According to r²SCAN+D4, the (11-20) surface of MgCd2Hg2Te5 [R3m] (9.2 Å film) has an EA of 3.96 eV.

At the PBEsol+D3(BJ)-ATM level, the (001) rock-salt NpSb surface (film thickness 9.2 Å) shows a net spin moment of 1.99 Bohr magnetons per atom.